Calculated properties

Formula  Space group  Method  Formation enthalpy [eV per atom]  measured
K2ZnSiSe4  I-42m  r²SCAN  -1.05  -
Y2MgHfSb2  P-4m2  r²SCAN  -0.78  -
La7Lu  Fm-3m  LDA  0.01  -
CaMg2Rh  Cmcm  r²SCAN  -0.37  -
B2 KH  -  r2SCAN+rVV10  -0.27  KH (Fm-3m): formation enthalpy -13.6 kcal/mol, or -0.295 eV/atom (298 K)
K2HfAs2O6  R-3m  r2SCANh  -2.22  -
LuYCBr2  P3m1  HSE06+D3  -1.52  -
RhCdZn  P4/mmm  r²SCAN  -0.25  -
TlPbAs  P-3m1  r²SCAN  0.00  -
AuZnGa  F-43m  r²SCAN  -0.21  -
Th2GeON  P3m1  r²SCAN  -2.10  -
KCo2Sb2  I4/mmm  r2SCAN+rVV10  -0.09  -